YCu2O4 (space group I41/a), +1.5% biaxial strain in the (001) plane; vdW-DF2; density of electronic states g(E) within roughly 0.4 eV on either side of the Fermi level: 0.376 states/eV per atom; near-E_F spin polarization: 27.48 %; max. atomic spin moment m_s: 0.255 μ_B
Ga2AlMn3Sc6C3 (space group C2/m); r2SCAN meta-GGA; density of electronic states g(E) within roughly 0.4 eV on either side of the Fermi level: 0.369 states/eV per atom
Cu2Pt9Ti (space group I4/mmm), ordering with I4/mmm symmetry, 56% of pairs unlike; BEEF-vdW; density of electronic states g(E) within roughly 0.4 eV on either side of the Fermi level: 0.879 states/eV per atom
NiLa2Sb (space group Pnma), -1% uniaxial strain parallel to [001]; HSEsol; density of electronic states g(E) within roughly 0.4 eV on either side of the Fermi level: 0.585 states/eV per atom; strain energy E_s: 0.431 meV/atom; uniaxial normal stress (compression negative): -0.545 GPa
Ta4Sn4TeSe3 (space group I4mm), +2% biaxial strain parallel to (001); HSE06+D3(BJ); density of electronic states g(E) within roughly 0.4 eV on either side of the Fermi level: 0.335 states/eV per atom; average in-plane normal stress (+ tensile, − compressive): 3.456 GPa
Ni6Co2FeMn3 (space group Pmm2), +2% biaxial strain parallel to (001); r2SCAN meta-GGA (remark: doubtful: it relaxed to a cell whose proportions differ from the given one's by over 8%); density of electronic states g(E) within roughly 0.4 eV on either side of the Fermi level: 0.571 states/eV per atom; near-E_F spin polarization: -49.31 %; max. atomic spin moment m_s: 3.688 μ_B; strain energy E_s: 9.204 meV/atom; average in-plane normal stress (+ tensile, − compressive): 6.251 GPa
Mo5Ge3 (space group I4/mcm), applied [100]–[001] shear of +0.75%; GGA-PBEsol; density of electronic states g(E) within roughly 0.4 eV on either side of the Fermi level: 0.674 states/eV per atom; strain energy E_s: 0.241 meV/atom; tangential stress: 0.703 GPa
GePbC2 (space group P3m1), under 4 GPa pressure; rev-vdW-DF2; density of electronic states g(E) within roughly 0.4 eV on either side of the Fermi level: 0.126 states/eV per atom
In3Cu (space group P3m1); DFT-LDA; density of electronic states g(E) within roughly 0.4 eV on either side of the Fermi level: 0.421 states/eV per atom
ZrTa6C7 (space group C2/m), +3% biaxial strain in the (001) plane; r2SCAN meta-GGA; density of electronic states g(E) within roughly 0.4 eV on either side of the Fermi level: 0.300 states/eV per atom; strain energy E_s: 39.28 meV/atom; average in-plane normal stress (+ tensile, − compressive): 17.69 GPa
Ga2PdNiZr8 (space group P422); r2SCAN meta-GGA; density of electronic states g(E) within roughly 0.4 eV on either side of the Fermi level: 1.105 states/eV per atom
ZrPt5Co2 (space group I4/mmm), spins alternating (110) planes; GGA-PBEsol; density of electronic states g(E) within roughly 0.4 eV on either side of the Fermi level: 1.074 states/eV per atom; max. atomic spin moment m_s: 1.832 μ_B; E − E(FM start): 108.4 meV per Co atom
IrRu2Ti3 (space group I4/mmm); vdW-DF-cx; density of electronic states g(E) within roughly 0.4 eV on either side of the Fermi level: 0.936 states/eV per atom
AuPdV2S4 (space group P312); HSE06 hybrid DFT; density of electronic states g(E) within roughly 0.4 eV on either side of the Fermi level: 0.281 states/eV per atom
Pb2AgAs3 (space group Cc); optB86b-vdW; density of electronic states g(E) within roughly 0.4 eV on either side of the Fermi level: 0.263 states/eV per atom
Co8AgNiPt2 (space group P2/m), +1% uniaxial strain parallel to [010]; r2SCAN meta-GGA; density of electronic states g(E) within roughly 0.4 eV on either side of the Fermi level: 0.735 states/eV per atom; near-E_F spin polarization: -64.79 %; max. atomic spin moment m_s: 2.120 μ_B; strain energy E_s: 0.272 meV/atom; uniaxial normal stress (compression negative): 0.691 GPa